r2SCAN+rVV10 run on Ru(0001)-(2×2) with 0.25 ML of O in hcp sites, Cl atom (bonded to 3 Ru of the surface) of reacted SOCl2 (split into OS (on Ru) and 2 × Cl (on Ru)), at a coverage of 0.99/nm² (remark: other products may be lower) finished: min. Cl-Ru bond length (to surface) = 2.45 Å, longest Cl–Ru bond length to the surface = 2.51 Å, height above the topmost non-hydrogen atom of the adsorbate-free surface = 0.8 Å